Calculated properties

Within a mean-field microkinetic model on rev-vdW-DF2 (worse than guessing on published processes), plasma-free ALD of Ru onto Ru(10-15) from (η6-C6H5C2H5)Ru(η4-1,3-C6H8), O3 and H2, dosed in that order (doses: 10 Pa for 2 s then 100 Pa for 10 s then 100 Pa for 10 s, with 5 s purges, PhEt: ethylbenzene, chd: 1,3-cyclohexadiene) (remark: this model missed its lab check; every site acts as a step edge in the model; the precursor already loosens a ligand as it lands; the model has no sink for the precursor's carbon, so any that stays limits growth; by-products leave only because the model's crowding weakens their binding; unlimited, CVD-like growth from an endless supply of gas, with solid C favoured) is found to have a net number of Ru atoms deposited per unit area per cycle at 300 °C of 140 atoms/nm² and a net number of Ru atoms deposited per unit area per cycle at 400 °C of 40 atoms/nm².